Calculated properties

When a (0 0 1) slab of cubic ThB₁₂ (space group Fm3̄m) (3.8 Å thick film) is calculated with r²SCAN, the ⟨d_NN⟩ is 1.724 Å, the film thickness t from the outermost nuclear positions is 1.983 Å and the smallest interatomic separation is 1.553 Å.
When a (1 1 0) slab of tetragonal TiVC₂ (space group P4/mmm) (10.5 Å thick film) is calculated with GGA-PBEsol, the ⟨d_NN⟩ is 2.040 Å, the film thickness t from the outermost nuclear positions is 8.484 Å and the smallest interatomic separation is 1.922 Å.
When the (001) surface of YP (space group Fm-3m) (14.0 Å film) is calculated with GGA-PBEsol, the ⟨d_NN⟩ is 2.768 Å, the film thickness t from the outermost nuclear positions is 11.30 Å and the smallest interatomic separation is 2.720 Å.
We ran GGA-PBEsol on the (11-20) surface of AlCu (space group P-6m2) (12.4 Å film) and found that its ⟨d_NN⟩ is 2.500 Å, its film thickness t from the outermost nuclear positions is 11.19 Å and its smallest interatomic separation is 2.437 Å.
We ran GGA-PBE on the (100) surface of T′-La2CuO4 (space group I4/mmm) (8.0 Å film) and found that its ⟨d_NN⟩ is 2.157 Å, its film thickness t from the outermost nuclear positions is 6.148 Å and its smallest interatomic separation is 1.887 Å.
When the (001) surface of TiO2(B) (space group C2/m) (12.5 Å film) is calculated with GGA-PBEsol, the ⟨d_NN⟩ is 1.851 Å, the film thickness t from the outermost nuclear positions is 10.87 Å and the smallest interatomic separation is 1.776 Å.
We ran GGA-PBEsol on a (0 1 0) slab of monoclinic Ca₂Si₂As₃Br₃ (space group Cm) (6.2 Å thick film) and found that its ⟨d_NN⟩ is 2.497 Å, its film thickness t from the outermost nuclear positions is 7.346 Å and its smallest interatomic separation is 2.188 Å.
When a nanosheet of monoclinic LiBiCl₄ (space group C2/m) (2-layer) is calculated with PBE+D3(BJ), the ⟨d_NN⟩ is 2.631 Å, the thickness d from the bottommost to the topmost atom is 9.062 Å and the mean interlayer distance is 5.933 Å.
We ran GGA-PBE on a (112̄0) slab of trigonal ordered In₀.₅Ga₀.₅Bi (space group P3m1) (9.4 Å thick film) and found that its ⟨d_NN⟩ is 2.817 Å, its film thickness t from the outermost nuclear positions is 7.877 Å and its smallest interatomic separation is 2.754 Å.
When the (001) surface of beta-RuP4 (space group P-1) (4.7 Å film) is calculated with GGA-PBE, the ⟨d_NN⟩ is 2.238 Å, the film thickness t from the outermost nuclear positions is 4.049 Å and the smallest interatomic separation is 2.209 Å.
We ran PBE+D3(BJ) on a nanosheet of 1T-TiSe₂ (5-layer) and found that its ⟨d_NN⟩ is 2.542 Å, its thickness d from the bottommost to the topmost atom is 26.75 Å and its mean interlayer distance is 5.903 Å.
When a (0 1 0) slab of MnP-type NiGe (3.5 Å thick film) is calculated with GGA-PBE, the ⟨d_NN⟩ is 2.390 Å, the film thickness t from the outermost nuclear positions is 2.670 Å and the smallest interatomic separation is 2.390 Å.
We ran GGA-PBE on a (112̄0) slab of trigonal RbKGeF₆ (space group P3m1) (8.8 Å thick film) and found that its ⟨d_NN⟩ is 2.035 Å, its film thickness t from the outermost nuclear positions is 8.420 Å and its smallest interatomic separation is 1.787 Å.
We ran GGA-PBEsol on the (001) surface of MnSe (space group Fm-3m) (13.1 Å film) (remark: not the ground state) and found that its ⟨d_NN⟩ is 2.583 Å, its film thickness t from the outermost nuclear positions is 10.70 Å and its smallest interatomic separation is 2.549 Å.
We ran GGA-PBE on a (0 1 0) slab of α-Bi₂Pd (space group C2/m) (4.3 Å thick film) and found that its ⟨d_NN⟩ is 2.708 Å, its film thickness t from the outermost nuclear positions is 3.216 Å and its smallest interatomic separation is 2.680 Å.
We ran GGA-PBEsol on a (112̄0) slab of trigonal Tl₂TiF₆ (space group P3̄m1) (5.9 Å thick film) and found that its ⟨d_NN⟩ is 2.051 Å, its film thickness t from the outermost nuclear positions is 5.080 Å and its smallest interatomic separation is 1.820 Å.